DFT results

orthorhombic BaNiCuAl5 in Imm2, #44 by r²SCAN → bulk modulus B 76 GPa
monoclinic La3Ag4Al2 in C2/m, #12 by r²SCAN → bulk modulus B 62 GPa
hexagonal InTa3S6 in P63/mcm, #193 by r²SCAN → bulk modulus B 36 GPa
tetragonal La2Au3Zn4In in P-4m2, #115 by r²SCAN → bulk modulus B 89 GPa
orthorhombic La3NiGe2 in Pnma, #62 by r²SCAN → bulk modulus B 56 GPa
tetragonal RbLiZnO2 in I-4m2, #119 by r²SCAN → bulk modulus B 56 GPa
orthorhombic V2B3 in Cmcm, #63 by r²SCAN → bulk modulus B 294 GPa
Y2Pt9Bi in P4/mmm by r²SCAN → bulk modulus B 186 GPa
monoclinic Ba3V4O13 in C2/c, #15 by r²SCAN → bulk modulus B 46 GPa
schreibersite (Fe2NiP) by r²SCAN → bulk modulus B 180 GPa
orthorhombic CaAuGaAl in Cmc21, #36 by r²SCAN → bulk modulus B 77 GPa
tetragonal KNa2NiO2 in I4/mmm, #139 by r²SCAN → bulk modulus B 45 GPa
CrOSe in C2/m by r²SCAN → bulk modulus B 108 GPa
tetragonal IrCuZn2 in P4/mmm, #123 by r²SCAN → bulk modulus B 184 GPa
cubic TiPdPb in F-43m, #216 by r²SCAN → bulk modulus B 119 GPa
tetragonal CaPd3Ge in P4mm, #99 by r²SCAN → bulk modulus B 107 GPa